First-principles data

* Pb2SeTe (R-3m): DFT-LDA formation energy -0.44 eV/atom